r²SCAN predicts that a Zn atom (bonded to 4 O; 3.22 Å from the defect) at interstitial H (charge -1; as H on metal; nearest metals Ga at 1.6 Å, In at 2.1 Å, Zn at 2.6 Å, Zn at 3.2 Å and Zn at 3.3 Å) in amorphous InGaZnO4 (cooled at 3 K/ps) (remark: such values missed their lab check; a learned potential made the glass; usually not the lowest form at this charge; includes a lasting rearrangement of the glass; the sign means little, as η is near 1) has a quadrupole coupling C_Q of ⁶⁷Zn of 17.4 MHz and a field-gradient asymmetry η of 0.97.